First-principles data

A neutral rhodium antisite on the phosphorus site in La₃P₂Rh₉ (space group P-3m1) (28 atoms per supercell) was studied in r2SCAN+SOC, where its electronic DOS in a window of about ±0.4 eV centered on the Fermi energy equals 0.815 states/eV per atom.

An isolated sheet of MoNbS₂Se₂ (space group C2/m) (1 layer thick) was studied in vdW-DF-cx (remark: doubtful: it includes the strain energy of another functional's geometry), where its formation energy equals -0.9 eV/atom.

Within PBEsol+DMFT, NiSnO3 (space group R-3) is found to have a maximum long-time d-shell magnetic moment in the paramagnetic phase of 1.887 μB and a largest equal-time local magnetic moment of any d shell of 1.919 μB.

Al₄As₂InSb₃ (space group Cm) was studied in HSE06, where its calculated minimum vertical band gap equals 1.550 eV.

A substitutional tantalum impurity at the hafnium site in Ba₃Hf₂O₉Zr (space group P-3m1) (substitution level 1/6) was studied in PBEsol, where its energy of substitution equals 2.4 eV.

Zr3Pt2NiAl3 (space group P-62m) was studied in r2SCAN, where its electronic DOS in a window of about ±0.4 eV centered on the Fermi energy equals 0.400 states/eV per atom.

Within GAM, the (110) face of cubic potassium hexafluorogermanate (5.8 Å thick film) is found to have an ionization potential (IP) of 8.4 eV.

The (010) face of AuInLa (space group Pnma) (9.6 Å thick film) was studied in HSE06, where its ionization potential (IP) equals 3.6 eV.